Calculated properties

Compound  System  Method  Remark  Result
Sr-doped polar orthorhombic ZrO<sub>2</sub> (Pca2₁) with Sr on 3.12% of cation sites and charge-compensating vacancies on 1.56% of O sites  (001) film at -3% biaxial strain, one quasi-random Zr31SrO63 cell, lowest unconstrained path found for polarization reversal in 32 formula units  HSE06 on r²SCAN+rVV10 geometries  not checked against measurements; the path passes a structure below both polar states  polarization switching barrier 24.4 meV per formula unit
Sc-substituted wurtzite AlN (8.33% cation-site substitution)  (0001) film at +2% biaxial strain, one quasi-random Al44Sc4N48 cell, uniform polarization reversal through the layered hexagonal structure  r2SCAN  not checked against measurements  polarization switching barrier 242.5 meV per formula unit; end-point energy difference of the switching path (final minus initial) at fixed dopant arrangement 0.0 meV per formula unit
Zn-doped polar orthorhombic Hf<sub>0.5</sub>Zr<sub>0.5</sub>O<sub>2</sub> (Pca2₁) with Zn on 6.25% of cation sites and charge-compensating vacancies on 3.12% of O sites  stress-free, one quasi-random Hf15Zr15Zn2O62 cell, lowest unconstrained path found for polarization reversal in 32 formula units  HSE06 on r²SCAN+rVV10 geometries  not checked against measurements  polarization switching barrier 23.3 meV per formula unit
ZrO<sub>2</sub> in the polar orthorhombic Pca2_1 phase  (111) film at +2% biaxial strain, lowest unconstrained path found for polarization reversal in 32 formula units  r²SCAN+rVV10  not checked against measurements  polarization switching barrier 26.0 meV per formula unit
polar orthorhombic (Pca21) Hf0.5Zr0.5O2 with Al on 3.12% of the cation sites, Ga on 3.12% of the cation sites and compensating vacancies on 1.56% of the O sites  stress-free, one quasi-random Hf15Zr15AlGaO63 cell, uniform polarization reversal through the tetragonal structure  LDA  not checked against measurements; the tetragonal structure is distorted  polarization switching barrier 46.1 meV per formula unit; end-point energy difference of the switching path (final minus initial) at fixed dopant arrangement 36.6 meV per formula unit; half of the polarisation reversal 2P_s along the c-axis 47.9 μC/cm2
polar orthorhombic HfO<sub>2</sub> (space group 29) with a cation-site Ce fraction of 6.25%  (001) film at +2% biaxial strain, one quasi-random Hf30Ce2O64 cell, uniform polarization reversal with oxygen crossing the cation planes, through Pbcm  PBEsol  not checked against measurements  polarization switching barrier 169.6 meV per formula unit; end-point energy difference of the switching path (final minus initial) at fixed dopant arrangement -0.1 meV per formula unit; half of the polarisation reversal 2P_s along the c-axis 71.7 μC/cm2
Y-doped polar orthorhombic Hf<sub>0.5</sub>Zr<sub>0.5</sub>O<sub>2</sub> (Pca2₁) with Y on 6.25% of cation sites and charge-compensating vacancies on 1.56% of O sites  (111) film at -1% biaxial strain, one quasi-random Hf15Zr15Y2O63 cell, lowest unconstrained path found for polarization reversal in 32 formula units  r²SCAN+rVV10  not checked against measurements; its saddle is one of uniform reversal  polarization switching barrier 43.3 meV per formula unit
Sc-substituted wurtzite GaN (50% cation-site substitution)  (0001) film at +2% biaxial strain, one quasi-random Ga24Sc24N48 cell, uniform polarization reversal through the layered hexagonal structure  r2SCAN  not checked against measurements  polarization switching barrier 103.4 meV per formula unit; end-point energy difference of the switching path (final minus initial) at fixed dopant arrangement 2.2 meV per formula unit